a-Si<sub>3</sub>N<sub>4</sub> with 4.3 NH<sub>2</sub>/nm² and 4.3 NH/nm², 1,2,4-triazole adsorbed, 1.16 nm² periodic slab model; r²SCAN+rVV10 (remark: one patch of a glass that a learned potential made; the slab has a lower form); minimum H(molecule)–N(surface) distance 1.88 Å; minimum N(molecule)–H(surface) distance 2.15 Å; maximum relative elongation of the molecule's N–H bonds on adsorption 3 %; net molecular charge in the adsorbed state (Bader partitioning) -0.04 e